{"compound": "Cd4SSe3", "space_group": "#6", "system": "neutral Cd self-interstitial (Cd_i), 32-atom cell", "method": "DFT (r2SCAN)", "net spin magnetization integrated over the cell [μB]": 0.073, "max. atomic spin moment m_s [μB]": 0.022}
{"compound": "MgMoF6", "space_group": "#148", "system": "Ta substitutional on Mo (Ta_Mo), 1 in 4", "method": "DFT-PBEsol", "net spin magnetization integrated over the cell [μB]": 7, "max. atomic spin moment m_s [μB]": 1.425}
{"compound": "GaVO4", "space_group": "#63", "system": "Sn substitutional on Ga (Sn_Ga), 1 in 6", "method": "BEEF-vdW", "net spin magnetization integrated over the cell [μB]": 0.996, "max. atomic spin moment m_s [μB]": 0.221}
{"compound": "Cd2ZnS3", "space_group": "#8", "system": "P substitutional on S (P_S) (site 5 of 6), 1 in 18", "method": "r²SCAN+D3(BJ)", "net spin magnetization integrated over the cell [μB]": 1, "max. atomic spin moment m_s [μB]": 0.286}